DFT results

At the LDA level, Ca2H3PO6 in P-62m shows an electron effective mass of 0.47 m_e.
According to AM05, Be1 S2 Zn1 in P3m1 has an electron effective mass of 0.46 m_e.
At the LDA level, ordered W0.5Mo0.5SSe in P-6m2 (remark: doubtful) shows an electron effective mass of 0.53 m_e.
According to PBEsol, Ba1 Ca1 I1 P1 in Pmm2 has an electron effective mass of 0.36 m_e.
At the PBE level, O9 Sn1 Sr3 Ti2 in P-3m1 shows an electron effective mass of 1.05 m_e.
According to GFN1-xTB (tight binding), ordered Sn0.125Si0.875C in P3m1 (biaxially strained by +1.2% in the (0001) plane) has an electron effective mass of 0.71 m_e.
According to PBEsol, ordered Mg0.5Cd0.25Zn0.25S in Pm (biaxially strained by +1.5% in the (010) plane) has an electron effective mass of 0.19 m_e.
At the r2SCAN+rVV10 level, hübnerite (MnWO4) (biaxially strained by +1.5% in the (100) plane) (remark: doubtful) shows an electron effective mass of 2.22 m_e.
At the LDA level, CdI2-type MgI2 shows an electron effective mass of 0.42 m_e.
At the LDA level, Al1 B1 P1 Sb1 in P3m1 shows an electron effective mass of 0.26 m_e.
According to PBEsol, Br1 Cs3 I2 in C2/m (biaxially strained by +1% in the (010) plane) has an electron effective mass of 0.28 m_e.
According to PBE, Ba1 O6 Sn1 Sr1 Zr1 in F-43m has an electron effective mass of 0.44 m_e.
According to RPBE, ordered In1.5Ga0.5O3 in R3 (under biaxial strain of +1.5% in the (0001) plane, other dimensions fixed) has an electron effective mass of 0.16 m_e.
At the SCAN level, La2 Pb1 S4 in I-42d shows an electron effective mass of 0.50 m_e.
According to r²SCAN, a two-dimensional (2D) nanosheet of Mo1 Se1 Te1 has an electron effective mass of 0.56 m_e.
At the PBE level, ordered ZnS0.5Se0.5 in P-4m2 (biaxially strained by +1% in the (001) plane) shows an electron effective mass of 0.13 m_e.
According to GFN1-xTB (tight binding), moissanite-6H (SiC) has an electron effective mass of 0.61 m_e. When it is measured, the electron mass is 0.61 m_e (6H).
At the LDA level, O6 Pb2 Sn1 Ti1 in Fm-3m shows an electron effective mass of 0.27 m_e.
At the r²SCAN level, ordered Cd0.8Hg0.2Te in Imm2 (+1.5% axial strain in the [100] direction) shows an electron effective mass of 0.06 m_e.
At the PBEsol level, beta-LaSc3B4O12 (-1% axial strain in the [1-100] direction) (remark: doubtful) shows an electron effective mass of 7.68 m_e.
According to r2SCAN+D3(BJ), ordered SnPtS3.5Se0.5 in Cm (+3% axial strain in the [100] direction) has an electron effective mass of 0.58 m_e.
At the GLLB-SC level, ordered Cd0.5Zn0.5PtF6 in P-1 (remark: doubtful) shows an electron effective mass of 2.18 m_e.
According to PBEsol, Ge3 N4 in P31c (biaxially strained by +2% in the (10-10) plane) has an electron effective mass of 0.24 m_e.
At the PBE level, half-Heusler ScNiSb (remark: doubtful: the gap is so narrow that the bands may be inverted) shows an electron effective mass of 0.84 m_e.
At the r²SCAN level, inverse spinel Mg2SnO4 in Imma shows an electron effective mass of 0.33 m_e.
According to PBE, Pt1 S5 Se1 Sn2 in Cm (biaxially strained by +1% in the (100) plane) (remark: doubtful: the k-points may have missed a band edge, or a crossing of bands) has an electron effective mass of 0.81 m_e.
At the mBJ level, Al1 Bi1 O3 in R3m (under biaxial strain of +3% in the (0001) plane, other dimensions fixed) shows an electron effective mass of 0.40 m_e.
At the PBEsol level, gamma-CuI shows an electron effective mass of 0.14 m_e. In experiments on it, the electron mass is 0.33 m_e (from emission band temperature shift, exciton-electron collision emission).
At the r2SCAN+rVV10 level, Bi2 Fe1 La1 O6 in R3 (remark: doubtful) shows an electron effective mass of 3.92 m_e.
According to PBEsol+SOC, antifluorite Na2Se in Fm-3m has an electron effective mass of 0.23 m_e.
According to PBEsol, O5 Sn1 W1 in Pm (under biaxial strain of +1% in the (001) plane, other dimensions fixed) (remark: doubtful) has an electron effective mass of 0.46 m_e.
According to r²SCAN, ordered Hg0.5Mg0.5S0.75Se0.25 in P3m1 has an electron effective mass of 0.13 m_e.